DFT results

Task: estimate the BEEF-vdW on rev-vdW-DF2 geometries result for an ordered monolayer of the amine C4H11N (R-NH2 → RNH2*, R = butyl) on bare Ta(110) (remark: this kind of calculation missed its lab check).
Answer: most favourable monolayer density in terms of energy per molecule (of 3.72, 4.35 and 5.21) 4.35 molecules/nm²

Task: estimate the rev-vdW-DF2 result for an ordered monolayer of the phosphonic acid C11H26NO3P (R-PO(OH)2 → RPO3H* + ½ H2, R = 11-aminoundecyl) on bare Au(111) surface (remark: this kind of calculation missed its lab check; without the herringbone reconstruction).
Answer: most favourable monolayer density in terms of energy per molecule (of 3.43, 3.92 and 4.58) 4.58 molecules/nm²

Task: estimate the optB88-vdW on rev-vdW-DF2 geometries result for an ordered monolayer of the thiol C12H26S (R-SH → RS* + ½ H2, R = dodecyl) on unmodified RuAl (110) surface (remark: this kind of calculation missed its lab check; r2SCAN+rVV10's magnetism here may be an artefact).
Answer: most favourable monolayer density in terms of energy per molecule (of 3.19, 3.99 and 5.32) 3.99 molecules/nm²

Task: estimate the optB88-vdW on rev-vdW-DF2 geometries result for an ordered monolayer of the phosphonic acid C12H11O3P (R-PO(OH)2 → RPO3H* + H*, R = biphenyl-4-yl, H* on a surface anion) on bare AlN(10-10) (remark: this kind of calculation missed its lab check; at one density or more, protons moved, so the layer isn't quite the equation's product; at one density or more, the molecules pull a cation off the surface, and may etch it).
Answer: most favourable monolayer density in terms of energy per molecule (of 2.59, 3.24 and 4.32) 3.24 molecules/nm²

Task: estimate the BEEF-vdW on rev-vdW-DF2 geometries result for an ordered monolayer of the phosphonic acid C11H23O3P (R-PO(OH)2 → RPO3H* + H*, R = undec-10-enyl, H* on a surface anion) on bare GaN(10-10) (remark: this kind of calculation missed its lab check; at one density or more, protons moved, so the layer isn't quite the equation's product).
Answer: most favourable monolayer density in terms of energy per molecule (of 2.43, 3.04 and 4.06) 3.04 molecules/nm²

Q: What does optB88-vdW on rev-vdW-DF2 geometries give for an ordered monolayer of the phosphonic acid C6H2F5O3P (R-PO(OH)2 → RPO3H* + ½ H2, R = pentafluorophenyl) on bare Ru(0001) surface (remark: this kind of calculation missed its lab check)?
A: The most favourable monolayer density in terms of energy per molecule (of 2.65, 3.17 and 3.97) is 3.97 molecules/nm².

Task: estimate the rev-vdW-DF2 result for an ordered monolayer of the alcohol C10H5F17O (R-OH → RO* + H*, R = 1H,1H,2H,2H-perfluorodecyl, H* on a surface anion) on bare tetragonal SrTiO3(001), SrO-ended (remark: this kind of calculation missed its lab check).
Answer: most favourable monolayer density in terms of energy per molecule (of 1.65, 2.2 and 3.3) 1.65 molecules/nm²

Task: estimate the r²SCAN+rVV10 on rev-vdW-DF2 geometries result for an ordered monolayer of the sulfonic acid C4H10O3S (R-SO3H → RSO3* + H*, R = butyl, H* on a surface anion) on bare (1-102)-oriented α-Al₂O₃ substrate (remark: this kind of calculation missed its lab check).
Answer: molecular surface concentration (2.74 or 4.11, whichever has the lower energy per molecule) 4.11 molecules/nm²

Task: estimate the rev-vdW-DF2 result for an ordered monolayer of the alkyne C6H10 (Ge-H* + R-C≡CH → Ge-CH=CHR*, R = butyl) on Ge(111) surface whose outermost atoms are each bonded to one terminal H (remark: this kind of calculation missed its lab check).
Answer: molecular surface concentration (3.61 or 4.81, whichever has the lower energy per molecule) 4.81 molecules/nm²

Q: What does BEEF-vdW on rev-vdW-DF2 geometries give for an ordered monolayer of the thiol C11H25NS (R-SH → RS* + ½ H2, R = 11-aminoundecyl) on bare Ni(111) surface (remark: this kind of calculation missed its lab check)?
A: The most favourable monolayer density in terms of energy per molecule (of 3.85, 4.81 and 5.5) is 3.85 molecules/nm².

Q: What does rev-vdW-DF2 give for an ordered monolayer of the thiol C2H6S (R-SH → RS* + ½ H2, R = ethyl) on unmodified NiAl (110) surface (remark: this kind of calculation missed its lab check)?
A: The molecular surface concentration (3.46 or 4.33, whichever has the lower energy per molecule) is 3.46 molecules/nm².

Q: What does r²SCAN+rVV10 on rev-vdW-DF2 geometries give for an ordered monolayer of the carboxylic acid C13H23F3O2 (R-COOH → RCOO* + ½ H2, R = 12,12,12-trifluorododecyl) on unmodified TiN (100) surface (remark: this kind of calculation missed its lab check)?
A: The most favourable monolayer density in terms of energy per molecule (of 3.2, 3.74 and 4.48) is 4.48 molecules/nm².

Task: estimate the r²SCAN+rVV10 on rev-vdW-DF2 geometries result for an ordered monolayer of the phosphonic acid C18H39O3P (R-PO(OH)2 → RPO3H* + ½ H2, R = octadecyl) on bare Ti(0001) surface (remark: this kind of calculation missed its lab check; r2SCAN+rVV10's magnetism here may be an artefact; at one density or more, without spin, though the layer may be magnetic; at one density or more, a packing that reacted further is lower, so the layer may not last; at one density or more, a packing with broken molecules is lower, so the layer may not last).
Answer: most favourable monolayer density in terms of energy per molecule (of 3.37, 3.85 and 4.49) 4.49 molecules/nm²

Q: What does BEEF-vdW on rev-vdW-DF2 geometries give for an ordered monolayer of the aminosilane C6H17NSi (O-H* + R-SiMe2(NMe2) → O-SiMe2R* + HNMe2, R = ethyl) on 4H-SiC(0001), with one OH on each top Si atom (remark: this kind of calculation missed its lab check; on the hexagonally stacked one of this polytype's two terraces)?
A: The most favourable monolayer density in terms of energy per molecule (of 2.04, 2.44 and 3.05) is 2.04 molecules/nm².

Task: estimate the r²SCAN+rVV10 on rev-vdW-DF2 geometries result for an ordered monolayer of the thiol C7H8S (R-SH → RS* + ½ H2, R = benzyl) on bare Ag(111) surface (remark: this kind of calculation missed its lab check; without the metal adatoms that real thiolates bind).
Answer: most favourable monolayer density in terms of energy per molecule (of 3.47, 3.97 and 4.63) 4.63 molecules/nm²

Task: estimate the optB88-vdW on rev-vdW-DF2 geometries result for an ordered monolayer of the carboxylic acid C7HF5O2 (R-COOH → RCOO* + H*, R = pentafluorophenyl, H* on a surface anion) on pristine m-HfO₂(001) (remark: this kind of calculation missed its lab check; at one density or more, includes a rearrangement of the surface; at one density or more, the reference surface relaxed to a lower form).
Answer: most favourable monolayer density in terms of energy per molecule (of 1.9, 2.53 and 3.79) 1.90 molecules/nm²

Q: What does r²SCAN+rVV10 on rev-vdW-DF2 geometries give for an ordered monolayer of the silanetriol C4H12O3Si (O-H* + R-Si(OH)3 → O-Si(OH)2R* + H2O, R = butyl) on Si(111), with one OH on each top Si atom (remark: this kind of calculation missed its lab check; the silanes aren't cross-linked)?
A: The molecular surface concentration (3.13 or 3.91, whichever has the lower energy per molecule) is 3.13 molecules/nm².

Task: estimate the rev-vdW-DF2 result for an ordered monolayer of the alcohol C10H5F17O (R-OH → RO* + H*, R = 1H,1H,2H,2H-perfluorodecyl, H* on a surface anion) on pristine (10-10) surface of wurtzite ZnO (remark: this kind of calculation missed its lab check; at one density or more, protons moved, so the layer isn't quite the equation's product).
Answer: most favourable monolayer density in terms of energy per molecule (of 1.99, 2.39 and 2.98) 1.99 molecules/nm²

Task: estimate the BEEF-vdW on rev-vdW-DF2 geometries result for an ordered monolayer of the alcohol C8H18O (R-OH → RO* + ½ H2, R = octyl) on bare Mo(110) (remark: this kind of calculation missed its lab check).
Answer: most favourable monolayer density in terms of energy per molecule (of 3.58, 4.09 and 4.77) 4.09 molecules/nm²

Task: estimate the optB88-vdW on rev-vdW-DF2 geometries result for an ordered monolayer of the phosphonic acid C4H11O3P (R-PO(OH)2 → RPO3H* + ½ H2, R = butyl) on bare WC(0001), ending in W (remark: this kind of calculation missed its lab check).
Answer: most favourable monolayer density in terms of energy per molecule (of 3.42, 3.9 and 4.55) 4.55 molecules/nm²

Task: estimate the rev-vdW-DF2 result for an ordered monolayer of the alkene C12H7F17 (C-H* + R-CH=CH2 → C-CH2CH2R*, R = 1H,1H,2H,2H-perfluorodecyl) on H-passivated diamond(111) surface, with every outermost C atom capped by one H (remark: this kind of calculation missed its lab check).
Answer: most favourable monolayer density in terms of energy per molecule (of 2.61, 3.04 and 3.65) 3.04 molecules/nm²

Q: What does BEEF-vdW on rev-vdW-DF2 geometries give for an ordered monolayer of the phosphonic acid C11H25O4P (R-PO(OH)2 → RPO3H* + H*, R = 11-hydroxyundecyl, H* on a surface anion) on clean rutile TiO₂(110) (remark: this kind of calculation missed its lab check; sensitive to the slab's thickness; at one density or more, not every molecule is bonded to the surface; at one density or more, protons moved, so the layer isn't quite the equation's product)?
A: The most favourable monolayer density in terms of energy per molecule (of 2.61, 3.49 and 5.23) is 2.61 molecules/nm².

Task: estimate the optB88-vdW on rev-vdW-DF2 geometries result for an ordered monolayer of the alcohol C10H5F17O (R-OH → RO* + H*, R = 1H,1H,2H,2H-perfluorodecyl, H* on a surface anion) on pristine m-ZrO₂(001) (remark: this kind of calculation missed its lab check; at one density or more, the reference surface relaxed to a lower form).
Answer: most favourable monolayer density in terms of energy per molecule (of 1.86, 2.48 and 3.73) 1.86 molecules/nm²

Q: What does r²SCAN+rVV10 on rev-vdW-DF2 geometries give for an ordered monolayer of the phosphonic acid C12H27O3P (R-PO(OH)2 → RPO3H* + ½ H2, R = dodecyl) on bare Pd(111) surface (remark: this kind of calculation missed its lab check; r2SCAN+rVV10's magnetism here may be an artefact; at one density or more, without spin, though the layer may be magnetic)?
A: The most favourable monolayer density in terms of energy per molecule (of 3.81, 4.36 and 5.09) is 3.81 molecules/nm².

Task: estimate the BEEF-vdW on rev-vdW-DF2 geometries result for an ordered monolayer of the thiol C6HF5S (R-SH → RS* + ½ H2, R = pentafluorophenyl) on bare Al(111) surface (remark: this kind of calculation missed its lab check).
Answer: most favourable monolayer density in terms of energy per molecule (of 2.9, 3.63 and 4.15) 2.90 molecules/nm²

Q: What does optB88-vdW on rev-vdW-DF2 geometries give for an ordered monolayer of the amine C6H7N (R-NH2 → RNH2*, R = phenyl) on unmodified RuO₂ (110) surface (remark: this kind of calculation missed its lab check; r2SCAN+rVV10's magnetism here may be an artefact; at one density or more, without spin, though the layer may be magnetic)?
A: The most favourable monolayer density in terms of energy per molecule (of 2.55, 3.4 and 5.1) is 2.55 molecules/nm².

Task: estimate the optB88-vdW on rev-vdW-DF2 geometries result for an ordered monolayer of the carboxylic acid C13H10O2 (R-COOH → RCOO* + ½ H2, R = biphenyl-4-yl) on bare Rh(111) surface (remark: this kind of calculation missed its lab check).
Answer: most favourable monolayer density in terms of energy per molecule (of 3.22, 4.02 and 4.6) 4.60 molecules/nm²

Task: estimate the r²SCAN+rVV10 on rev-vdW-DF2 geometries result for an ordered monolayer of the thiol C6H5F9S (R-SH → RS* + ½ H2, R = 1H,1H,2H,2H-perfluorohexyl) on bare Cu(100) surface (remark: this kind of calculation missed its lab check; without the metal adatoms that real thiolates bind).
Answer: most favourable monolayer density in terms of energy per molecule (of 2.25, 2.63 and 3.16) 2.25 molecules/nm²

Q: What does optB88-vdW on rev-vdW-DF2 geometries give for an ordered monolayer of the silanetriol C10H7F17O3Si (O-H* + R-Si(OH)3 → O-Si(OH)2R* + H2O, R = 1H,1H,2H,2H-perfluorodecyl) on α-quartz SiO2(10-10) with 7.6 vicinal silanols per nm² (remark: this kind of calculation missed its lab check; the silanes aren't cross-linked)?
A: The molecular surface concentration (2.55 or 3.82, whichever has the lower energy per molecule) is 3.82 molecules/nm².

Task: estimate the r²SCAN+rVV10 on rev-vdW-DF2 geometries result for an ordered monolayer of the alcohol C8H18O (R-OH → RO* + H*, R = octyl, H* on a surface anion) on clean rutile GeO₂(110) (remark: this kind of calculation missed its lab check; sensitive to the slab's thickness; at one density or more, protons moved, so the layer isn't quite the equation's product).
Answer: most favourable monolayer density in terms of energy per molecule (of 2.8, 3.74 and 4.2) 2.80 molecules/nm²

Task: estimate the r²SCAN+rVV10 on rev-vdW-DF2 geometries result for an ordered monolayer of the thiol C2H6S (R-SH → RS* + ½ H2, R = ethyl) on bare Ir(111) surface (remark: this kind of calculation missed its lab check).
Answer: most favourable monolayer density in terms of energy per molecule (of 3.93, 4.49 and 5.24) 3.93 molecules/nm²

Q: What does BEEF-vdW on rev-vdW-DF2 geometries give for an ordered monolayer of the phosphonic acid C12H27O3P (R-PO(OH)2 → RPO3H* + H*, R = dodecyl, H* on a surface anion) on bare hexagonal La₂O₃(0001) (remark: this kind of calculation missed its lab check; at one density or more, protons moved, so the layer isn't quite the equation's product; at one density or more, includes a rearrangement of the surface)?
A: The most favourable monolayer density in terms of energy per molecule (of 2.99, 3.74 and 4.99) is 2.99 molecules/nm².